At the AM05 level, substitutional F on the O site (FO) (site 3 of 5) in niobium hafnium oxide Nb3HfO8 (Immm) (1-in-16 replacement) shows an electronic density of states near the Fermi level (within about 0.4 eV) of 0.310 states/eV per atom.